Calculated properties

| Compound | Space group | System | Theory | Remark | Result |
|---|---|---|---|---|---|
| cubic Y2O3 | Ia-3 | F on O's site next to Si on Y's site, charge 0, C1 symmetry, local vibrational mode: the highest of 3 | r2SCAN | its lab check passed, but had no case like this | harmonic vibrational frequency shift on substituting ³⁰Si for the defect's ²⁸Si -9.2 cm⁻¹; Δω_harm (¹⁶O → ¹⁸O at an O site 1.70 Å from the defect Si) -1.5 cm⁻¹ |
| reactant complex of the gas-phase protolysis ScCp2Cl + CH3OH → Sc(CH3O)Cp2 + HCl | - | singlet state | ωB97M-V//ωB97X-D3(BJ) | not checked against measurements | enthalpy change from the free reactants at 298 K -80.7 kJ/mol |
| alpha-cristobalite SiO₂ (101) surface carrying 4.9 × 10¹⁴ single silanols/cm² | - | band of the Zr-N stretch of N bonded to two C and Zr (mixed with the rock of CH3 bonded to N; the higher in wavenumber of 2 such; one mode per cell) at the reacting site after the step O-SiMe3* + ZrCp(NMe2)3 → O-Zr(C5H5)(NMe2)2* + SiMe3(NMe2) (earlier: SiMe3(NMe2) binds at O-H and loses NMe2 as HNMe2), A_cell = 1.6 nm² | rev-vdW-DF2 | such values missed their lab check in r2SCAN+rVV10; the product may have lower forms | harmonic frequency 532 cm⁻¹ |
| 2H-WSe2 | P63/mmc | Nb on W's site next to interstitial H, 2H polytype, at the measured lattice, charge 0, atom: Nb with 1 H at 1.98 Å, 6 Se at 2.55 to 2.59 Å and 2 W at 3.27 Å, part of the defect | HSE06 ΔSCF on r²SCAN geometries | such values missed their lab check, which had only other elements | Nb 3d XPS chemical shift vs. Nb on the W site (q = -1) 0.69 eV |
| COOH(a) → CO(a) + OH(a), RuAl(110), Al/Ru termination | - | - | RPBE//rev-vdW-DF2 | not checked against measurements | reaction energy relative to isolated adsorbed species, without coadsorbate interactions -1.23 eV |
| 2H-MoS₂ | - | tungsten–nitrogen complex (W_Mo–N_S), 2H polytype, at the measured lattice, charge -1, Cs symmetry, local vibrational mode: the 3rd highest of 4 | RPBE | - | harmonic vibrational frequency 532 cm⁻¹ |
| isolated Zr adatom on Mo(211) | - | - | r²SCAN+rVV10 | this method missed its lab check on barriers; the program warned about an electronic state; the slab's magnetism may be an artefact | exchange diffusion barrier with a surface atom 1.571 eV |
| reaction Sc(acac)3(g) + SiH4(g) → ScSi(s) + 9/2 C2H2(g) + 6 CO(g) + 8 H2(g) | - | acac: acetylacetonate | ωB97M-V with measured sublimation enthalpies and rev-vdW-DF2's formation energy of the solid | this method missed its lab check | ΔH_rxn(298 K) 20.96 eV |
| BN | F-43m | Ni on B's site, charge -1, spin 1, about Cs symmetry, nucleus: B with 4 N at 1.49 to 1.59 Å, 2.56 Å from the atom with the most spin | HSE06 | - | ¹¹B quadrupolar coupling constant CQ -0.63 MHz; asymmetry of the EFG tensor 0.50; site spin magnetisation (Voronoi-cell integration) 0.006 electrons; net s-electron spin within the atom's projector augmented-wave sphere 0.002 electrons; atomic p spin population ρp (PAW sphere) 0.003 electrons |
| TiN(111) (1 ML NH on the next-layer N sites) | - | band of the antisymmetric Ti-N stretch of NH bonded to three Ti (mixed with the Ti-N stretch of NH bonded to three Ti; 19 modes per cell), A_cell = 0.9 nm² | r²SCAN+rVV10 | not checked against measurements; an idealized termination; less sure, as it couples to atoms that were held | IR intensity per cell from the dynamic dipole normal to the surface 0.0 km/mol |
| SiH₂Cl₂* → SiH₂Cl* + Cl* on the Si-terminated Mo₃Si(110) surface with 3.7 PF₃/nm² preadsorbed | - | lateral cell area: 1.35 nm² | optB88-vdW//rev-vdW-DF2 | the same calculation in rev-vdW-DF2 missed its lab check on clean surfaces' barriers; the layer rearranges into a higher form than its reference, and a lower one may exist | reverse barrier referenced to the products adsorbed separately 0.55 eV; Ea,app (from the gas-phase reactant) -0.37 eV; transition-state energy relative to that on the clean surface, both referenced to the gas phase 0.73 eV |
| orthorhombic (Pca2_1) Hf₀.₅Zr₀.₅O₂(111) ferroelectric capacitor with Ru(0001) electrodes at zero bias | - | 6 cation planes thick, ordered alloy, hcp Ru strained to fit the film, abrupt single-domain model, polarization counted from cubic fluorite, with V in place of all the outermost cations and 1/2 O added for each outermost cation at its top interface | RPBE on r²SCAN+rVV10 geometries | not checked against measurements; sensitive to spin | Δ[(φn,top + φn,bottom)/2] between polarization states (up − down) 0.20 eV |
| gas-phase dissociative electron attachment e⁻ + BMe2(NC4H8) → BMe(NC4H8)⁻ + CH3 | - | ligand: pyrrolidino | r²SCAN-D4//ωB97X-D3(BJ) | not checked against measurements | thermochemical threshold at 0 K 4.29 eV |
| amorphous In-Ga-Zn oxide (In:Ga:Zn = 2:1:3) | - | Ga atom (bonded to 4 O; 3.77 Å from the defect) at an O vacancy with one H 3.7 Å away (charge +1; as H on metal; the missing O was bonded to 3 In and 2 Zn; the metals nearest to the vacant site are Zn at 2.2 Å, In at 2.2 Å, In at 2.3 Å, In at 2.5 Å and Zn at 2.5 Å) | HSE06 on r²SCAN geometries | such values missed their lab check; a learned potential made the glass | ⁷¹Ga quadrupolar coupling constant C_Q 18.0 MHz |
| wurtzite GaN | P63mc | Sc on Ga's site next to interstitial N, charge +2, spin 1/2, about Cs symmetry, nucleus: Ga with 4 N at 1.94 to 1.96 Å, 3.57 Å from the atom with the most spin | DD-PBE0 on HSE06 geometries | - | e²qQ/h for ⁶⁹Ga -4.89 MHz; site spin magnetisation (Voronoi-cell integration) -0.001 electrons |
| beta-Si3N4 | P63/m | Os on Si's site, charge +1, spin 1/2, about Cs symmetry, nucleus: Si with 4 N at 1.71 to 1.73 Å, 3.02 Å from the atom with the most spin, mean of 2 alike | DD-PBE0 on HSE06 geometries | - | site spin magnetisation (Voronoi-cell integration) 0.005 electrons |